compound	case	functional	remark	result
hydroxyl-terminated α-Al$_2$O$_3$(0001) (15.3 μ-OH/nm²)	band of the bend of OH bonded to two Al (mixed with the bend of OH bonded to two Al and Ti; the 2nd highest in wavenumber of 3 such; one mode per cell) at the reacting site after the step O-SiMe3* + TiCl4 → O-TiCl3* + SiMe3Cl (earlier: SiMe3(NMe2) binds at O-H and loses NMe2 as HNMe2), cell area 1.4 nm²	DFT-PBEsol	such values missed their lab check in r2SCAN+rVV10; the product may have lower forms; less sure, as it couples to atoms that were held	harmonic vibrational frequency 818 cm^-1
interstitial N near the interface of SiO2 on Si3N4	1.3 Å into the amorphous Si3N4 from interface 1, bonded to 1 N + 1 Si at charge +1, bonded to 1 N + 2 Si at charge -1	DFT-r2SCAN	one site in one model; the same calculation in HSE06 missed its lab check	E(0/-1) − E$_V$, with E$_V$ of amorphous Si$_3$N$_4$ 2.03 eV